{"compound": "ordinary-density a-SiO2 constructed with a bond-switching algorithm", "system": "one CO2 molecule, in the ring of 7 Si and 7 O atoms forming one cell's bottleneck, centred 2.5 Å from the nearest atom of the undisturbed network, closest approach 2.49 Å (O to O)", "method": "transition-state theory on r²SCAN+rVV10", "remark": "not checked against measurements; the glass is a bond-switching model; uncertain by an order of magnitude or more; a real film may be far more permeable", "log10 P at 200 °C for that cell (dilute-gas permeability P in mol/(m·s·Pa))": -21.5, "log10 P at 400 °C for that cell (dilute-gas permeability P in mol/(m·s·Pa))": -19.8, "log10 P at 900 °C for that cell (dilute-gas permeability P in mol/(m·s·Pa))": -17.9}
{"compound": "organosilicate glass (SiCOH) with two methyl groups to three Si (modelled as Si27C18O45H54)", "system": "one HF molecule, at one cell's bottleneck, centred 2.19 Å from the nearest atom of the undisturbed glass, closest contact H to H 1.87 Å", "method": "transition-state theory on r²SCAN+rVV10", "remark": "not checked against measurements; the glass is a bond-switching model; a lower path may be missing; uncertain by an order of magnitude or more; a real film may be far more permeable", "log10 P at 200 °C for that cell (dilute-gas permeability P in mol/(m·s·Pa))": -11.1, "log10 P at 400 °C for that cell (dilute-gas permeability P in mol/(m·s·Pa))": -11.6}